DFT results

Compound, Symmetry, System, Functional, Remark, Result
Ca2Al2O5, Ima2, -, hybrid DFT (HSE06), -, "calculated smallest direct band-gap energy Eg,dir 5.30 eV"
tetragonal Br2 F4 Ge1 Rb2, No. 139, -, hybrid DFT (HSE06), -, calculated VBM–CBM gap 4.8 eV
NaPd2AuSi2, Imma, (121) surface, DFT (r2SCAN), -, workfunction 4.2 eV
tetragonal Ni2 O8 Sr1 V2, No. 110, -, r2SCAN+U, -, crystallographic density Dx 4.67 g/cm³; energy above the convex hull of competing phases -8 meV per atom
Cr3MoO6, R3, -, "HSE06, on the structure from r2SCAN+U, of the electrons alone, at long wavelengths", -, birefringence 0.042; refractive index 2.412
orthorhombic Ca1 Nb2 O4, No. 57, -, PBE0, -, calculated VBM–CBM gap 2.8 eV
rhombohedral Co1 O6 Sr2 Te1, No. 148, -, r2SCAN+U, -, crystallographic density Dx 6.02 g/cm³; energy above the convex hull of competing phases -42 meV per atom
tetragonal Hf1 N5 Y4, No. 79, -, "r2SCAN, with independent particles", -, extinction coefficient k of the film at 365 nm 0.93; film RI at 365 nm 2.66
monoclinic Ca1 Cu1 Mn2 O6, No. 12, -, r2SCAN+U, -, average volume per atom 12 A^3/atom
perovskite lanthanum lutetium oxide, -, -, Boltzmann equation in r2SCAN, -, "off-diagonal share of the lattice thermal conductivity at 300 K from r2SCAN Boltzmann transport 16.13 %; κL,max/κL,min at 300 K (r2SCAN, BTE) 1.05; worst-direction phonon thermal conductivity kph at 300 K (Boltzmann transport, r2SCAN) 2.79 W/(m K); average frequency-normalised phonon linewidth at 300 K (Boltzmann transport, r2SCAN) 4.11 %; mean phonon thermal conductivity at 300 K calculated with the r2SCAN functional 2.9 W/(m K)"
NaCuO2, C2/m, -, "r2SCAN+U, from the elastic constants", -, polycrystalline P-wave velocity VP 5.33 km s⁻¹; shear-wave speed in the polycrystal 2.95 km s⁻¹; elastic Debye temperature 388 K
orthorhombic Au1 Ce1 K1 S3, No. 63, -, r2SCAN+rVV10, -, average volume per atom 25 A^3/atom
rhombohedral Er2 Rh3 Si1, No. 166, gap: HSE06, an index that was given by hand, with an index that was given by hand, reticle-induced offset in best focus between two pitches 11.8 nm; thickness for OD 3 at 193 nm 56 nm; contrast for dense lines and spaces on the mask 93.2 %; film RI at 193 nm 1.16; extinction coefficient k of the film at 193 nm 2.00
orthorhombic Li4 Pt3 Zn2(1 3 0) slab, No. 66, -, r2SCAN+rVV10, -, surface formation energy 1.1 J/m²
rhombohedral Na8 O18 Si7, No. 166, -, DFT (r2SCAN), -, static εr 8
monoclinic Al4 O8 Ti1, No. 12, -, BSE on r2SCAN, -, oxygen K-edge XANES linear dichroic signal 1.13 Mb; Bethe-Salpeter exciton binding energy Eb of the first O 1s absorption peak -4.4 eV
hexagonal Bi1 Cu1 Sr1, No. 194, -, r2SCAN+rVV10, -, crystallographic density Dx 7.34 g/cm³; energy above the convex hull of competing phases 40 meV per atom; energy of cohesion 3.51 eV atom⁻¹; DOS(EF) 0.01 per eV per atom
infinite-layer CaCuO₂, -, -, "r2SCAN+U with the gap of HSE06, with independent particles", -, extinction coefficient k of the film at 248 nm 0.67; film RI at 248 nm 1.97
tetragonal Ba1 Bi1 La1, No. 139, -, DFT (PBEsol), -, average volume per atom 38 A^3/atom
cubic Laves phase YCo₂, No. 227, -, DFT (r2SCAN), -, heat of formation -0.1 eV atom⁻¹
rhombohedral Ba1 O11 P2 Ta2, No. 167, temperature: 800, Boltzmann equation in r2SCAN, -, "average frequency-normalised phonon linewidth at 800 K (Boltzmann transport, r2SCAN) 9.48 %"
monoclinic Bi5 Na4 Sn2(3 0 -1) slab, No. 10, -, r2SCAN+rVV10, -, surface formation energy 0.4 J/m²
ScAlB3, Cmcm, -, "r2SCAN, quasi-harmonic to first order", -, mean linear thermal expansion coefficient at 300 K from r2SCAN 7.4 ppm/K; r²SCAN mean coefficient of linear thermal expansion (CLTE) between 300 and 1000 K 9.6 ppm/K; mode-averaged Grüneisen parameter at 300 K calculated with the r²SCAN functional 1.44; r2SCAN thermal pressure coefficient at 300 K 4.00 MPa/K
Zr5N2, C2/c, (510) surface, DFT (r2SCAN), -, surface formation energy 1.9 J/m²